Calculated properties

With HSE06 hybrid DFT, we obtain for oxygen vacancy near the a-SiO2/a-InGaZnO4 interface (model 2) (0.5 Å into the amorphous InGaZnO4 from interface 2) (remark: one site in one model; one charge is only metastable; the glass itself may hold the carrier; the defect moves or rebonds away from this site; a lower structure may be missing; this method missed its lab check) a trap energy ET − EV for the +2/0 transition, with respect to the a-InGaZnO4 valence band of 2.97 eV.
With r2SCAN meta-GGA, we obtain for Ga-site Si near the a-Al2O3/a-InGaZnO4 interface (0.3 Å into the amorphous InGaZnO4 from interface 2, at a site bonded to 5 O) (remark: one site in one model; a metastable level in HSE06; the glass itself may hold the carrier; involves a charge at which the stack's own anions bond to each other; not converged with the cell's size; an unsure charge correction; the same calculation in HSE06 missed its lab check) a trap energy ET − EV for the +3/+2 transition, with respect to the a-InGaZnO4 valence band of 0.28 eV.